formula & case & method & remark & log10 of the forward rate constant in s⁻¹ (200 °C, per site at unit coverages) & log10 of the forward rate constant in s⁻¹ (300 °C, per site at unit coverages) & log10 of the forward rate constant in s⁻¹ (400 °C, per site at unit coverages) & log10 of the backward rate constant in s⁻¹ (300 °C, per site at unit coverages) \\
\hline
the reaction Ru(CH2CHCHCH2)(PhEt)* + O* → Ru(CH2CHCHCH)(PhEt)* + OH* on Ru(10-15) & PhEt: ethylbenzene & harmonic transition-state theory on r2SCAN+rVV10//rev-vdW-DF2 & the same calculation in rev-vdW-DF2 missed its lab check on barriers; a lower path, on which other bonds change too, may exist; a much lower path may exist; further bonds break past the saddle & -9.2 & -5.4 & -2.8 & -17.2 \\